Computed values

GGA-PBEsol run on CoNiSi4 in R-3m, +1% biaxial strain in the (10-10) plane finished: lattice strain perpendicular to the (10-10) planes = -0.796 %
GGA-PBEsol run on AlCl12K4Ta in R-3m, +0.8% biaxial strain in the (10-10) plane finished: lattice strain perpendicular to the (10-10) planes = -0.455 %